Calculated properties

HfNb2MoN4 [Cm] (+0.75% uniaxial strain along [001]) was studied in PET-MAD-S 1.6 (machine-learned potential), where its volume equals 10.7 A^3/atom.